| Compound | Space group | Case | Method | Remark | Result |
|---|---|---|---|---|---|
| Rb2K2AgAuSb2 | Pm | - | PET-MAD-S 1.6 (machine-learned potential) | - | V/N 35.9 Å³ per atom |
| Cu4Si | I4/m | - | rVV10 | doubtful: it includes the strain energy of another functional's geometry | E_form 0.02 eV per atom |
| V2Re7 | P-3m1 | biaxial ε_∥ = -2.4%, (0001) plane | r²SCAN | - | lattice constant a 4.233 Å; unit-cell parameter c 8.133 Å; ρ 18.49 g/cm^3; mean nearest-neighbour (NN) spacing 2.580 Å; distance from vanadium to the furthest atom in its first coordination sphere 2.731 Å; strain along the (0001) plane normal 2.184 % |
| InMn2Rh3 | P4/mmm | - | vdW-DF2 | - | magnetic moment 1.43 μ_B/atom |